Simulation summary

| Formula | Symmetry | Method | Mean distance from Lu to its 3 nearest neighbours [Å] |
|---|---|---|---|
| monoclinic LuHOS | P2_1/m, #11 | r2SCAN | 2.307 |